DFT results

| formula | space group | theory | result |
|---|---|---|---|
| Na$_5$InBr$_6$ | C2/m | r²SCAN+rVV10 shifted to the HSE06 gap | long-wavelength refractive index 1.84; ε$_∞$ 3.37; refractive index at 589 nm 1.90; birefringence Δn at long wavelengths 0.005; 589 nm birefringence 0.005; reciprocal dispersive power 19 |
| Ag$_2$CuMnO$_4$ | P2/m | r²SCAN+U shifted to the HSE06 gap | long-wavelength refractive index 2.66; ε$_∞$ 7.08; refractive index at 589 nm 3.02; birefringence Δn at long wavelengths 0.165; 589 nm birefringence 0.313; lowest photon energy with direct absorption coefficient α$_{dir}$ ≥ 1 μm⁻¹ 2.21 eV |
| Na$_3$CeY$_2$S$_6$ | C2/m | r²SCAN shifted to the HSE06 gap | long-wavelength refractive index 2.05; ε$_∞$ 4.20; refractive index at 589 nm 2.11; birefringence Δn at long wavelengths 0.094; 589 nm birefringence 0.108; reciprocal dispersive power 25 |
| Cu$_2$MgO$_4$ | I4$_1$/amd | r²SCAN shifted to the HSE06 gap | long-wavelength refractive index 2.23; ε$_∞$ 4.96; refractive index at 589 nm 2.39; birefringence Δn at long wavelengths 0.703; 589 nm birefringence 0.814; lowest photon energy with direct absorption coefficient α$_{dir}$ ≥ 1 μm⁻¹ 2.77 eV |
| BaSrMgSe3 | Pnma | r²SCAN+rVV10 shifted to the HSE06 gap | long-wavelength refractive index 2.23; ε$_∞$ 4.98; refractive index at 589 nm 2.34; birefringence Δn at long wavelengths 0.023; 589 nm birefringence 0.030; reciprocal dispersive power 15 |
| ULi₂Rb₂S₄ | C2/m | r²SCAN+rVV10 shifted to the HSE06 gap | long-wavelength refractive index 2.02; ε$_∞$ 4.07; refractive index at 589 nm 2.09; birefringence Δn at long wavelengths 0.113; 589 nm birefringence 0.150; reciprocal dispersive power 17 |
| SrPt(PO$_4$)$_2$ | C2/m | r²SCAN shifted to the HSE06 gap | long-wavelength refractive index 1.86; ε$_∞$ 3.45; refractive index at 589 nm 1.90; birefringence Δn at long wavelengths 0.080; 589 nm birefringence 0.091; reciprocal dispersive power 29 |
| InNbF$_6$ | R-3m | r²SCAN shifted to the HSE06 gap | long-wavelength refractive index 1.71; ε$_∞$ 2.91; refractive index at 589 nm 1.75; birefringence Δn at long wavelengths 0.029; 589 nm birefringence 0.034; reciprocal dispersive power 24 |
| KZnUN$_3$ | P2$_1$/m | r²SCAN shifted to the HSE06 gap | long-wavelength refractive index 2.41; ε$_∞$ 5.80; refractive index at 589 nm 2.60; birefringence Δn at long wavelengths 0.558; 589 nm birefringence 0.713; lowest photon energy with direct absorption coefficient α$_{dir}$ ≥ 1 μm⁻¹ 2.67 eV |
| PbCo$_2$(HPO$_4$)(PO$_4$)(OH)·H$_2$O | P2$_1$/m | r²SCAN+U shifted to the HSE06 gap | long-wavelength refractive index 1.78; ε$_∞$ 3.16; refractive index at 589 nm 1.80; birefringence Δn at long wavelengths 0.025; 589 nm birefringence 0.027; reciprocal dispersive power 49 |
| InCrSnCl6 | P312 | r²SCAN+U+rVV10 shifted to the HSE06 gap | long-wavelength refractive index 2.10; ε$_∞$ 4.42; refractive index at 589 nm 2.38; birefringence Δn at long wavelengths 0.040; 589 nm birefringence 0.050; lowest photon energy with direct absorption coefficient α$_{dir}$ ≥ 1 μm⁻¹ 2.16 eV |
| Ba$_3$Mn$_2$ZrO$_9$ | P6$_3$/mmc | r²SCAN+U shifted to the HSE06 gap | long-wavelength refractive index 2.21; ε$_∞$ 4.86; refractive index at 589 nm 2.29; birefringence Δn at long wavelengths 0.067; 589 nm birefringence 0.082; reciprocal dispersive power 20 |